DFT results

Zr2RuPdSb2 (I-42d) (at T = 300 K) was studied in r2SCAN, where its 50% quantile of the κ_L-weighted phonon frequency distribution for a 100 nm grain size equals 88 cm⁻¹ and its 90% quantile of the κ_L-weighted phonon frequency distribution for a 100 nm grain size equals 155 cm⁻¹.
Within r2SCAN, PdP2O7 (P21/c) (at T = 300 K) is found to have a 50% quantile of the κ_L-weighted phonon frequency distribution for a 100 nm grain size of 75 cm⁻¹ and a 90% quantile of the κ_L-weighted phonon frequency distribution for a 100 nm grain size of 216 cm⁻¹.
Within r²SCAN+rVV10, Na8HfSb4 (Fd-3m) (at T = 300 K) is found to have a 50% quantile of the κ_L-weighted phonon frequency distribution for a 100 nm grain size of 29 cm⁻¹ and a 90% quantile of the κ_L-weighted phonon frequency distribution for a 100 nm grain size of 85 cm⁻¹.
Within r2SCAN, Mg4B6O12Se (I-43m) (at T = 300 K) is found to have a 50% quantile of the κ_L-weighted phonon frequency distribution for a 100 nm grain size of 146 cm⁻¹ and a 90% quantile of the κ_L-weighted phonon frequency distribution for a 100 nm grain size of 509 cm⁻¹.
Within r2SCAN, X2-Er2SiO5 (C2/c) (at 300 K) is found to have a 50% quantile of the κ_L-weighted phonon frequency distribution for a 100 nm grain size of 58 cm⁻¹ and a 90% quantile of the κ_L-weighted phonon frequency distribution for a 100 nm grain size of 186 cm⁻¹.
Within r2SCAN, Sr3RuO6 (R-3) (at T = 300 K) is found to have a 50% quantile of the κ_L-weighted phonon frequency distribution for a 100 nm grain size of 56 cm⁻¹ and a 90% quantile of the κ_L-weighted phonon frequency distribution for a 100 nm grain size of 153 cm⁻¹.
AgF3 (Pnma) (at 300 K) was studied in r2SCAN, where its 50% quantile of the κ_L-weighted phonon frequency distribution for a 100 nm grain size equals 88 cm⁻¹ and its 90% quantile of the κ_L-weighted phonon frequency distribution for a 100 nm grain size equals 449 cm⁻¹.
Within r²SCAN+rVV10, Ba2GeTe2S2 (P21/m) (at T = 300 K) is found to have a 50% quantile of the κ_L-weighted phonon frequency distribution for a 100 nm grain size of 35 cm⁻¹ and a 90% quantile of the κ_L-weighted phonon frequency distribution for a 100 nm grain size of 81 cm⁻¹.
colquiriite-type LiCaCrF6 (at T = 300 K) was studied in r²SCAN+U, where its 50% quantile of the κ_L-weighted phonon frequency distribution for a 100 nm grain size equals 79 cm⁻¹ and its 90% quantile of the κ_L-weighted phonon frequency distribution for a 100 nm grain size equals 216 cm⁻¹.
Within r2SCAN, CaSn2O5 (Cmcm) (at T = 600 K) is found to have a 50% quantile of the κ_L-weighted phonon frequency distribution for a 100 nm grain size of 99 cm⁻¹ and a 90% quantile of the κ_L-weighted phonon frequency distribution for a 100 nm grain size of 418 cm⁻¹.
ZnPdTeO6 (P-31c) (at T = 600 K) was studied in r2SCAN, where its 50% quantile of the κ_L-weighted phonon frequency distribution for a 100 nm grain size equals 87 cm⁻¹ and its 90% quantile of the κ_L-weighted phonon frequency distribution for a 100 nm grain size equals 264 cm⁻¹.
Within r2SCAN, CaIr2P2 (P3221) (at 300 K) is found to have a 50% quantile of the κ_L-weighted phonon frequency distribution for a 100 nm grain size of 60 cm⁻¹ and a 90% quantile of the κ_L-weighted phonon frequency distribution for a 100 nm grain size of 116 cm⁻¹.
Within r2SCAN, MgGa2SnN4 (I-42m) (at T = 600 K) is found to have a 50% quantile of the κ_L-weighted phonon frequency distribution for a 100 nm grain size of 108 cm⁻¹ and a 90% quantile of the κ_L-weighted phonon frequency distribution for a 100 nm grain size of 216 cm⁻¹.
Within r²SCAN+rVV10, BaGdCuTe3 (Cmcm) (at 600 K) is found to have a 50% quantile of the κ_L-weighted phonon frequency distribution for a 100 nm grain size of 38 cm⁻¹ and a 90% quantile of the κ_L-weighted phonon frequency distribution for a 100 nm grain size of 95 cm⁻¹.
BaCa3Ge2 (Pmc21) (at T = 300 K) was studied in r2SCAN, where its 50% quantile of the κ_L-weighted phonon frequency distribution for a 100 nm grain size equals 43 cm⁻¹ and its 90% quantile of the κ_L-weighted phonon frequency distribution for a 100 nm grain size equals 131 cm⁻¹.
Within r²SCAN+U, layered LiCrO2 (R-3m) (at 600 K) is found to have a 50% quantile of the κ_L-weighted phonon frequency distribution for a 100 nm grain size of 184 cm⁻¹ and a 90% quantile of the κ_L-weighted phonon frequency distribution for a 100 nm grain size of 501 cm⁻¹.
Within r²SCAN+rVV10, MgGa2Se2S2 (R-3m) (at T = 300 K) is found to have a 50% quantile of the κ_L-weighted phonon frequency distribution for a 100 nm grain size of 76 cm⁻¹ and a 90% quantile of the κ_L-weighted phonon frequency distribution for a 100 nm grain size of 135 cm⁻¹.
Within r2SCAN, BaZnOSe (P3m1) (at 300 K) is found to have a 50% quantile of the κ_L-weighted phonon frequency distribution for a 100 nm grain size of 58 cm⁻¹ and a 90% quantile of the κ_L-weighted phonon frequency distribution for a 100 nm grain size of 140 cm⁻¹.
Ni2CoTeO6 (R3) (at T = 600 K) was studied in r²SCAN+U, where its 50% quantile of the κ_L-weighted phonon frequency distribution for a 100 nm grain size equals 90 cm⁻¹ and its 90% quantile of the κ_L-weighted phonon frequency distribution for a 100 nm grain size equals 177 cm⁻¹.
Within r2SCAN, Cr2VS4 (C2/m) (at T = 600 K) is found to have a 50% quantile of the κ_L-weighted phonon frequency distribution for a 100 nm grain size of 96 cm⁻¹ and a 90% quantile of the κ_L-weighted phonon frequency distribution for a 100 nm grain size of 180 cm⁻¹.
BiCo2BP2O10 (P21/m) (at T = 600 K) was studied in r²SCAN+U, where its 50% quantile of the κ_L-weighted phonon frequency distribution for a 100 nm grain size equals 61 cm⁻¹ and its 90% quantile of the κ_L-weighted phonon frequency distribution for a 100 nm grain size equals 315 cm⁻¹.
TiFeRuGe (F-43m) (at T = 300 K) was studied in r2SCAN, where its 50% quantile of the κ_L-weighted phonon frequency distribution for a 100 nm grain size equals 140 cm⁻¹ and its 90% quantile of the κ_L-weighted phonon frequency distribution for a 100 nm grain size equals 250 cm⁻¹.
Within r2SCAN, Li2Cu3(SeO3)2(SeO4)2 (C2/c) (at T = 600 K) is found to have a 50% quantile of the κ_L-weighted phonon frequency distribution for a 100 nm grain size of 41 cm⁻¹ and a 90% quantile of the κ_L-weighted phonon frequency distribution for a 100 nm grain size of 145 cm⁻¹.
HgCd4Se5 (R3m) (at T = 300 K) was studied in r²SCAN+rVV10, where its 50% quantile of the κ_L-weighted phonon frequency distribution for a 100 nm grain size equals 41 cm⁻¹ and its 90% quantile of the κ_L-weighted phonon frequency distribution for a 100 nm grain size equals 101 cm⁻¹.
Al3AsTe3 (Cm) (at T = 300 K) was studied in r²SCAN+rVV10, where its 50% quantile of the κ_L-weighted phonon frequency distribution for a 100 nm grain size equals 61 cm⁻¹ and its 90% quantile of the κ_L-weighted phonon frequency distribution for a 100 nm grain size equals 107 cm⁻¹.
Within r2SCAN, MgZnGeO4 (P4122) (at T = 300 K) is found to have a 50% quantile of the κ_L-weighted phonon frequency distribution for a 100 nm grain size of 88 cm⁻¹ and a 90% quantile of the κ_L-weighted phonon frequency distribution for a 100 nm grain size of 206 cm⁻¹.
germanium phosphide (R3m) (at T = 300 K) was studied in r²SCAN+rVV10, where its 50% quantile of the κ_L-weighted phonon frequency distribution for a 100 nm grain size equals 101 cm⁻¹ and its 90% quantile of the κ_L-weighted phonon frequency distribution for a 100 nm grain size equals 157 cm⁻¹.
Within r2SCAN, Eu2FeH6 (Fm-3m) (at 300 K) is found to have a 50% quantile of the κ_L-weighted phonon frequency distribution for a 100 nm grain size of 65 cm⁻¹ and a 90% quantile of the κ_L-weighted phonon frequency distribution for a 100 nm grain size of 105 cm⁻¹.
SrCaF4 (I41/amd) (at 600 K) was studied in r2SCAN, where its 50% quantile of the κ_L-weighted phonon frequency distribution for a 100 nm grain size equals 81 cm⁻¹ and its 90% quantile of the κ_L-weighted phonon frequency distribution for a 100 nm grain size equals 245 cm⁻¹.
Dy2CdS4 (Fd-3m) (at T = 300 K) was studied in r²SCAN+rVV10, where its 50% quantile of the κ_L-weighted phonon frequency distribution for a 100 nm grain size equals 46 cm⁻¹ and its 90% quantile of the κ_L-weighted phonon frequency distribution for a 100 nm grain size equals 120 cm⁻¹.
CoZrBr6 (C2/c) (at T = 300 K) was studied in r²SCAN+U+rVV10, where its 50% quantile of the κ_L-weighted phonon frequency distribution for a 100 nm grain size equals 32 cm⁻¹ and its 90% quantile of the κ_L-weighted phonon frequency distribution for a 100 nm grain size equals 65 cm⁻¹.
Within r²SCAN+U, CoAuO2 (P63/mmc) (at T = 300 K) is found to have a 50% quantile of the κ_L-weighted phonon frequency distribution for a 100 nm grain size of 186 cm⁻¹ and a 90% quantile of the κ_L-weighted phonon frequency distribution for a 100 nm grain size of 340 cm⁻¹.